First-principles data

We ran r²SCAN on CaLa2Cu4Si4 [Immm] and found that its elastic constant (C11) is 168 GPa, its elastic constant (C12) is 51.7 GPa, its elastic constant (C13) is 64.6 GPa, its elastic constant (C22) is 135 GPa, its elastic constant (C23) is 64.7 GPa and its elastic constant (C33) is 170 GPa.
When CaPd2Ge [Cmcm] is calculated with r²SCAN, the elastic constant (C44) is 15.4 GPa, the elastic constant (C55) is 49.4 GPa and the elastic constant (C66) is 33.6 GPa.